{"formula": "InAg₃Mg₂", "sg": "No. 65", "case": "neutral vacant Ag site (Va_Ag) (next to 6 Ag, 3 In and 5 Mg), 36-atom supercell, referenced to the pure elements", "xc": "PET-OMAD-S (machine-learned potential)", "formation energy [eV]": 0.46}
{"formula": "Pb3Hf2SnO9", "sg": "P3m1", "case": "N substituting for O (site 2 of 3), 1 in 18", "xc": "r²SCAN", "substitution energy [eV]": 5.27}
{"formula": "MnVCa₂O₇", "sg": "No. 8", "case": "neutral vacant O site (Va_O) (site 4 of 5), 33-atom supercell, referenced to the pure elements", "xc": "optB88-vdW", "remark": "doubtful: it includes the strain energy of another functional's geometry", "formation energy [eV]": 2.87}
{"formula": "SnCd₄Ge₃As₈", "sg": "No. 119", "xc": "PET-OMAD-S (machine-learned potential)", "formation energy [eV/atom]": -0.02}
{"formula": "(110) CdAg₂SiS₂Se₂ surface", "sg": "No. 42", "case": "d_slab = 14.1 Å", "xc": "optPBE-vdW", "remark": "doubtful: it includes the strain energy of another functional's geometry", "surface energy [J/m2]": 0.65}
{"formula": "V₃TaTe₈", "sg": "No. 166", "case": "free-standing 2D crystal, 1L nanosheet", "xc": "r2SCAN+D3(BJ)", "net magnetic moment [μB/atom]": 0.39}
{"formula": "SrPb2Te3", "sg": "P-3m1", "case": "(11-20) surface, 4.6 Å film", "xc": "HSE", "ionization energy [eV]": 5.24}
{"formula": "Pb2Ta15O32", "sg": "R-3", "xc": "MACE-MPA-0 (machine-learned potential)", "formation energy [eV/atom]": -2.73}
{"formula": "IrRuO₄", "sg": "No. 109", "xc": "GGA-PBEsol", "volume [Å³/atom]": 10.4}
{"formula": "FeWV₂", "sg": "No. 225", "case": "substitutional Ti impurity at the vanadium site (Ti_V), 1 out of 16", "xc": "r²SCAN", "lattice constant a [Å]": 5.936, "mean distance from the doped site to its 8 nearest neighbours [Å]": 2.598, "change in volume per atom [%]": 0.587}
{"formula": "Ga₃PtBa", "case": "film, in (100) orientation,, approx. thickness 11 Å, Ge instead of the outermost Ga", "xc": "HSE", "work function [eV]": 3.71}
{"formula": "NiPtCoFe", "sg": "No. 160", "xc": "EAM (force field)", "remark": "doubtful: the cell is unstable against strain in DFT", "bulk modulus [GPa]": 174}
{"formula": "In₅AgMg₄", "sg": "No. 123", "case": "neutral vacant Mg site (Va_Mg) (site 1 of 2), 40 atoms/cell", "xc": "r2SCAN+D3(BJ)-ATM", "density of states within about 0.4 eV of the Fermi level [states/eV per atom]": 0.373}
{"formula": "Pb4SnTe5", "sg": "Immm", "case": "(100) surface, 6.8 Å film", "xc": "GGA-PBEsol", "remark": "doubtful", "work function [eV]": 4.31}
{"formula": "Pt₃TiSi₆", "sg": "No. 156", "xc": "v2-sregTM", "density of states within about 0.2 eV of the Fermi level [states/eV per atom]": 0.403}
{"formula": "Mo₂Nb₂Zr", "case": "film, in (001) orientation,, around 9 Å in thickness, indices relative to the ordered structure's axes", "xc": "HSEsol", "work function [eV]": 4.63}
{"formula": "(100) SnHgCs₂Te₄ surface", "sg": "No. 121", "case": "d_slab = 9.0 Å", "xc": "HISS", "ionization energy [eV]": 5.86}
{"formula": "TaHfSe₂Te₂", "sg": "No. 10", "case": "free-standing 2D crystal, 1L nanosheet", "xc": "r2SCAN+rVV10+SOC", "density of states within about 0.2 eV of the Fermi level [states/eV per atom]": 0.453}
{"formula": "HgIn₆Te₄", "sg": "No. 2", "xc": "r²SCAN", "calculated band gap [eV]": 0.00}
{"formula": "(112̄0) trigonal ZrLi₂F₆ surface", "case": "d_slab = 10.0 Å", "xc": "GGA-PBEsol", "surface energy [J/m2]": 0.65}
{"formula": "(101̄0) Zn₆AgPd₂ surface", "sg": "No. 189", "case": "d_slab = 19.2 Å", "xc": "r2SCAN+SOC", "density of states within about 0.2 eV of the Fermi level [states/eV per atom]": 0.309}
{"formula": "TiAg₂MgS₄", "sg": "No. 82", "xc": "HSE", "calculated band gap [eV]": 2.43}
{"formula": "Rh₅Ta₄", "case": "film, in (100) orientation,, film thickness ~8 Å, {110}-oriented with respect to the parent cubic axes, Ru in place of the outermost Rh", "xc": "LDA", "work function [eV]": 4.24}
{"formula": "Ni₂ZrMg", "sg": "No. 225", "xc": "r²SCAN", "lattice constant a [Å]": 6.205, "density [g/cm³]": 6.476, "mean distance to the nearest neighbour [Å]": 2.687, "shortest distance between two atoms [Å]": 2.687}